Simulation summary

| compound | space group | case | functional | remark | result |
|---|---|---|---|---|---|
| amorphous In-Zn mixed oxide with a molar In-to-Zn ratio of 1:3 | - | O atom (bonded to 2 In and 2 Zn; 3.64 Å from the defect) at an O vacancy (charge 0; the missing O was bonded to 1 In and 3 Zn; nearest metals Zn at 1.7 Å, In at 1.9 Å, Zn at 1.9 Å, Zn at 2.2 Å and Zn at 3.0 Å) | DFT-r2SCAN | such values missed their lab check; a learned potential made the glass; it may ionize in a larger cell | ¹⁷O NMR quadrupolar coupling parameter C_Q 3.56 MHz; quadrupole asymmetry parameter η 0.33 |
| CH3N(ads) → CH2N(ads) + H(ads) on CoSi(100) with mixed Co/Si termination | - | - | rev-vdW-DF2 | this method missed its lab check | ETS − EIS, with the adsorbed reactant as initial state 0.66 eV |
| C | Fd-3m | C interstitial, charge +1, spin 1/2, about D2 symmetry, nucleus: C with 4 C at 1.49 to 1.55 Å, 2.23 Å from the atom with the most spin, mean of 4 alike | DFT-HSE06 | - | A(¹³C) principal value (smallest in magnitude) 21.9 MHz; ¹³C hyperfine principal value A2 (intermediate in magnitude) 22.0 MHz; largest-magnitude principal value of the ¹³C hyperfine tensor 34.3 MHz; core-polarization contribution to the ¹³C isotropic hyperfine coupling constant -3.64 MHz |
| clean (110) surface of tungsten | - | Cl atom (bonded to 3 W of the surface) of reacted HfCp2Cl2 (split into C10H9ClHf (on W), H (on W) and Cl (on W)), surface concentration Γ = 0.88 nm⁻² | r²SCAN on r²SCAN+rVV10 geometries | other products may be lower | ground-state partial charge on Cl from Bader analysis -0.66 e; Bader charge of Cl with the core hole (hole charge included) -0.14 e; number of electrons gained by the adsorbate on core-hole formation from Bader analysis, which overestimates the charge transfer 0.55 |
| rutile phase of TiO2 | - | (110) film coherently strained by -3% in plane, Imma space group | r²SCAN+rVV10 | not checked against measurements; functionals give different space groups | O character of the VBM 0.96; normalised weight w_Ti at the conduction band edge 0.93; normalised weight w_O at the conduction band edge 0.07 |
| F on O's site in amorphous Ga2O3 | - | at an O site originally bonded to Ga at 1.86 Å, Ga at 1.94 Å, Ga at 2.05 Å, Ga at 2.08 Å | HSE06 (relaxed in HSE06) | a learned potential made the glass; not checked against measurements; one site in one model; the ion has left its site, so it's more like an interstitial near a neutral vacancy; a lower form of another sort isn't counted | transition level ε(+/−) measured down from the CBM 0.04 eV |
| Al | Fm-3m | Se substituting for Al at the unstable stacking fault for 1/6[11-2] slip on (111) | DFT-r2SCAN | - | shortest interatomic distance from Se at the site adjacent to the fault plane (closest site) 2.64 Å; nearest-neighbor distance of Se far from the fault 2.846 Å; V_rel (far from the fault) 5.8 Å³ |
| the reaction MoCpN* → Mo(Cp)* + N* on Mo(110) | - | - | r²SCAN+rVV10//rev-vdW-DF2 | this method puts whole depositions too far uphill | reaction energy relative to isolated adsorbed species, without coadsorbate interactions 0.37 eV |